SiH3(NEt2) adsorbed on bare NiAl(110), adsorbed without dissociation, 1.08/nm²
functional: r2SCAN+rVV10
E_def(surface): 0.54 eV
E_def(adsorbate): 2.11 eV
adsorbate-slab interaction energy, excluding deformation energies: -4.65 eV
nonlocal vdW term of the adsorption energy: -0.57 eV

gas-phase ligand exchange Al(CH3CH(CH3)O)(CH3)2 + Zn(C2H5)2 → Al(CH3CH(CH3)O)(C2H5)(CH3) + Zn(C2H5)(CH3)
functional: CCSD(T)//ωB97X-D3(BJ)
remark: not checked against measurements
H(products) − H(reactants) at 298 K: 0.1 kJ mol⁻¹

cubic BAs, C_i, charge state +1, 1 unpaired electron, free-carrier scattering neglected
functional: HSE06 (partly with r2SCAN force constants) + T-matrix and Boltzmann transport
remark: the same calculation in r2SCAN missed its lab check on dopants that give free carriers; leaves out scattering by the defect's spin or reorientation; from a small supercell, whose images affect the defect strongly
critical defect concentration for a 10% drop in κL at room temperature: 5.5e+17 cm⁻³
critical defect concentration for a 50% drop in κL at room temperature: 5.8e+18 cm⁻³

NiSi2 (space group No. 225), random substitution of nickel by silicon, concentration 36% on the nickel sublattice, 12.1 per 100 sites overall
functional: r2SCAN on PBEsol geometries
remark: the lattice partly rebuilt itself on relaxing; a cell changed shape, which a film might not allow
approximate Ni share of the projected DOS at the Fermi level: 48 %
approximate Si share of the projected DOS at the Fermi level: 52 %

bare (111) surface of Cu2O, ordered monolayer of the thiol C11H25NS (R-SH → RS* + H*, R = 11-aminoundecyl, H* on a surface anion), molecular coverage 3.23 nm⁻², 1 per periodic cell
functional: optB88-vdW on rev-vdW-DF2 geometries
remark: this kind of calculation missed its lab check; such changes were mostly too negative; a non-stoichiometric surface may be more stable; includes a rearrangement of the surface
ΔWF upon coating (vacuum-level offset, band bending not included): -1.11 eV

bare Cu(111), ordered monolayer of the phosphonic acid C6H2F5O3P (R-PO(OH)2 → RPO3H* + ½ H2, R = pentafluorophenyl), 3.04 molecules per nm², 1 per cell
functional: optB88-vdW on rev-vdW-DF2 geometries
remark: this kind of calculation missed its lab check; such changes were mostly too negative; noisy by about 0.05 eV
coating-induced work function change: 0.00 eV

bare W(110), reaction toluidine → C7H8N* + H* (by C-H scission; toluidine = p-toluidine), 1.13 nm² cell, gas at 10 Pa
functional: transition-state theory on rev-vdW-DF2//r2SCAN+rVV10
remark: this method missed its lab check on sticking probabilities
log10(net TOF / s⁻¹) at 150 °C, without competing reactions: 4.4
log10(net TOF / s⁻¹) at 250 °C, without competing reactions: 4.3
log10(net TOF / s⁻¹) at 350 °C, without competing reactions: 4.3
log10(net TOF / s⁻¹) at 450 °C, without competing reactions: 4.3

electron-impact ion-pair formation from gas-phase Co(NH2) giving Co⁺ + NH2⁻
functional: ωB97M-V//ωB97X-D3(BJ)
remark: not checked against measurements; spin-contaminated
Eth (thermochemical, 0 K): 9.57 eV